compound & space group & system & functional & remark & result \\
\hline
OH-terminated amorphous SiO₂ (4.1 OH nm⁻²) & - & F atom (in FN; bonded to N; accepting an H bond from O) of reacted NF3 (split into FNO (with O from the slab, with no bond to the surface) and 2 × F (on Si)), coverage 0.69 × 10¹⁴ cm⁻² & r²SCAN on r²SCAN+rVV10 geometries & one small patch, and a learned potential made the glass; the surface is metastable, as it has a lower form; other products may be lower; less sure, as electrons probably drifted into a level that the hole pulls down & net Bader charge of the core-ionized fluorine atom, core-hole charge included 0.09 e; extra electrons in the adsorbate's Bader volumes with the core hole relative to the ground state (overestimate of charge transfer) 0.29 \\
reaction Cu(hfac)(vtms)(g) + 3 [Al(CH3)2Cl]2(g) → CuAl2(s) + Al(hfac)(CH3)2(g) + 3 Al(CH3)Cl2(g) + vtms(g) + 7/3 CH3CCH(g) + 35/6 H2(g) & - & hfac: hexafluoroacetylacetonate, vtms: vinyltrimethylsilane, SiC5H12 & optB88-vdW//rev-vdW-DF2 & this method missed its lab check, putting depositions too far uphill & ΔE_elec of reaction 8.90 eV; Gibbs free energy of reaction at 200 °C and 1 bar partial pressure of each gas 1.87 eV; Gibbs free energy of reaction at 300 °C and 1 bar partial pressure of each gas 0.67 eV; Gibbs free energy of reaction at 400 °C and 1 bar partial pressure of each gas -0.54 eV \\
SiH4 adsorbed on fluorinated MgO(111), with 13.1 bridging F per nm² & - & coverage 1.09 per nm², intact & RPBE-D3//r²SCAN+rVV10 & not checked against measurements & energy of adsorption, negative when adsorption is favorable -0.22 eV \\
2H-MoS₂ & P6₃/mmc & titanium at the molybdenum position (Ti_Mo) & r²SCAN+rVV10 & - & Bader charge of the Ti atom in charge state 0 1.67 e; Bader charge of the Ti atom in charge state -1 1.65 e; Bader charge of the Ti atom in charge state -2 1.64 e \\
clean p(2×2)-reconstructed Si(100) surface with asymmetric dimers & - & SiHCl3 adsorbed, A = 1.18 nm², P = 10 Pa & transition-state theory on r²SCAN+rVV10 & - & log10 of the equilibrium fractional coverage by the intact molecule at 250 °C, ignoring reactions -8.5 \\
gas-phase dissociative ionization e⁻ + WO2Me → WO2⁺ + CH3 + 2 e⁻ & - & - & r²SCAN-D4//ωB97X-D3(BJ) & not checked against measurements & thermodynamic threshold (T = 0 K) 12.03 eV \\
gaseous CrBr2 & - & name: chromium dibromide & B2GP-PLYP-D3(BJ)//ωB97X-D3(BJ) & not checked against measurements & vertical IP 9.95 eV; EA_v 2.45 eV; EA_ad 2.80 eV; VDE (anion) 2.91 eV \\
aqueous half-reaction [Pd(OH)4(H2O)2] + 2 H⁺ + 2 e⁻ ⇌ [Pd(OH)2(H2O)2] + 2 H2O & - & - & DLPNO-CCSD(T)/CBS//B3LYP-D4 plus ωB97M-V/SMD solvation with no outer waters & the same calculation in ωB97M-V/SMD missed its lab check; the method's mean absolute error on like measurements is 0.29 V & standard electrode potential vs SHE 1.58 V \\
2H-MoTe₂ & P6₃/mmc & hafnium at the molybdenum position (Hf_Mo) & r²SCAN+rVV10 & - & d_min(Hf–Te), q = -1 2.81 Å; distance of the Hf atom from the lattice site, charge -1 0.02 Å \\
Mo(CH₂CHCH₂)₄* + O* -> Mo(CH₂CHCH₂)₃(CH₂CHCH)* + OH* on Mo (110) & - & - & r²SCAN+rVV10//rev-vdW-DF2 & the same calculation in rev-vdW-DF2 missed its lab check & activation barrier from reactants adsorbed at infinite separation 1.38 eV \\
surface step Ru(CH₂C(CH)CH₂)(C₆H₆)* → Ru(C₆H₆)* + CH₂C(CH)CH₂* on the Ru(0001) surface & - & - & harmonic transition-state theory on r²SCAN+rVV10//rev-vdW-DF2 & the same calculation in rev-vdW-DF2 missed its lab check on barriers & base-10 logarithm of the forward reaction rate constant in s⁻¹ at 200 °C 9.6; base-10 logarithm of the forward reaction rate constant in s⁻¹ at 300 °C 10.2; base-10 logarithm of the forward reaction rate constant in s⁻¹ at 400 °C 10.6; base-10 logarithm of the per-site reverse rate constant in s⁻¹ at 300 °C and unit coverages 9.0 \\
β-Si₃N₄ & - & osmium at the silicon position (Os_Si), μ_tot(q = 0) = 0 μB, μ_tot(q = -1) = 1 μB & HISS & such values missed their lab check & emission FWHM at 0 K for electron capture in charge state 0 0.52 eV; luminescence band width at 0 K for capture of a hole by the defect with charge -1 0.53 eV \\
clean (111) surface of copper & - & N atom (bonded to 2 F, and to 2 Cu of the surface) of intact adsorbed NF2, coverage 1.14 × 10¹⁴ cm⁻² & r²SCAN on r²SCAN+rVV10 geometries & - & N Bader charge (ground state) 0.07 e; net Bader charge of the core-ionized nitrogen atom, core-hole charge included -0.11 e; extra electrons in the adsorbate's Bader volumes with the core hole relative to the ground state (overestimate of charge transfer) 0.88 \\
dissociation of adsorbed CH₃O into adsorbed HCHO and an adsorbed H atom on Al-terminated γ-TiAl(110) & - & - & optB88-vdW//rev-vdW-DF2 & not checked against measurements & reaction energy with each species adsorbed separately -0.19 eV \\
alpha-GeSe & Pnma & tantalum at the germanium position (Ta_Ge) & HSE06 & a charge may not be stable; a further charge may be stable & maximum stable charge state, q_max 3 e; lowest stable defect charge state -2 e \\
(0001)-cut slab of B4 (wurtzite, P63mc) GaN with 4 cationic layers and vacuum on both sides & - & bare, faces named by its polarization as cut & r²SCAN+rVV10 & not checked against measurements; the film left that phase as it relaxed, and what it became depends on the search & ⟨M–N⟩ bond length of 3-coordinated N at the negative polar (P⁻) termination 1.84 Å; avg. N Bader charge (bound to 3 cations, negative polar face) -1.63 e \\